First-principles data

Ruddlesden-Popper-type Sr3Ti2O7, (001) film at +3% biaxial strain, space group Cmc21, the ideal Ruddlesden-Popper cell's axes a ≤ b
functional: PBEsol on r²SCAN+rVV10 geometries
remark: not checked against measurements
avg. Sr Born effective charge (BEC, aa component): 2.45 e
bb component of the Born effective charge tensor averaged over Sr sites: 2.45 e
mean Z*_cc(Sr): 2.68 e
avg. Ti Born effective charge (BEC, aa component): 6.05 e
bb component of the Born effective charge tensor averaged over Ti sites: 6.05 e
mean Z*_cc(Ti): 5.85 e

Ruddlesden-Popper Sr5Ti4O13, (001) film at +2% biaxial strain, space group Cmc21, the ideal Ruddlesden-Popper cell's axes a ≤ b
functional: PBEsol on r²SCAN+rVV10 geometries
remark: not checked against measurements
avg. Sr Born effective charge (BEC, aa component): 2.50 e
bb component of the Born effective charge tensor averaged over Sr sites: 2.50 e
mean Z*_cc(Sr): 2.64 e
avg. Ti Born effective charge (BEC, aa component): 6.36 e
bb component of the Born effective charge tensor averaged over Ti sites: 6.36 e
mean Z*_cc(Ti): 6.40 e

perovskite polymorph of SrZrO3, (111) epitaxial film at a biaxial misfit strain of -2%, P21/c phase, pseudocubic axes chosen so that a ≤ b ≤ c
functional: PBEsol on r²SCAN+rVV10 geometries
remark: not checked against measurements
avg. Sr Born effective charge (BEC, aa component): 2.45 e
bb component of the Born effective charge tensor averaged over Sr sites: 2.51 e
mean Z*_cc(Sr): 2.51 e
avg. Zr Born effective charge (BEC, aa component): 5.97 e
bb component of the Born effective charge tensor averaged over Zr sites: 5.93 e
mean Z*_cc(Zr): 5.93 e